First-principles data

Formula & Case & Method & Remark & Result \\
\hline
third transition state in the aqueous oxidation of the Si-H bond of Si(SiH3)2(OH)-H (a cluster model of silicon) by peracetic acid & 3 further explicit waters, etchant at 1 mol/L, multistep oxidation; at this point: H-O forms, Si-H breaks, O-O breaks and 3 H transfers & ωB97M-V/SMD//B3LYP-D4 & - & Si-H Wiberg bond order (bond to the leaving group) 0.59; intrinsic atomic orbital charge on the central Si 0.79 e; intrinsic atomic orbital charge on the leaving H -0.16 e \\
gaseous Ti(SMe)4 & name: tetrakis(methanethiolato)titanium & ωB97M-V without VV10//ωB97X-D3(BJ) & not checked against measurements & mean static electronic polarizability 26.8 Å³ \\